DFT results

r²SCAN+rVV10 run on cubic Ni3Si (space group Pm-3m, #221) finished: volume = 10.3 Å³/atom
PBEsol run on AgNiPdSn (space group Amm2) finished: density = 10.52 g/cm³, mean distance to the nearest neighbour = 2.646 Å, lattice constant a = 4.313 Å, lattice constant b = 6.622 Å, lattice constant c = 8.662 Å, mean distance from the Ni site to its 12 nearest neighbours = 2.818 Å